| crystal | space group | system | functional | result |
|---|---|---|---|---|
| Sb3AlN3P | P3m1 | - | r2SCAN+SOC | formation energy 0.18 eV per atom |
| Cu2PS4 | I-42m | (001) biaxial strain, ε∥ = +2.4%, ε⊥ = 0 | DFT-LDA | density of states within about 0.2 eV of the Fermi level 0.920 states/eV per atom |
| TaIrSi | F-43m | (001) biaxial strain, ε = -2.25% | WC | energy relative to the unstrained cell 15.67 meV/atom; mean in-plane stress, positive in tension -6.324 GPa |
| Tl2GaAl2N5 | I-4m2 | - | HSE06 hybrid DFT | theoretical band gap 0.97 eV |